Simulation summary

Within PET-OMAD-S (machine-learned potential), neutral antisite Ti on the Si sublattice in TiSiGe (P2/c) (24-atom supercell, referenced to the pure elements) is found to have a formation energy of 0.59 eV.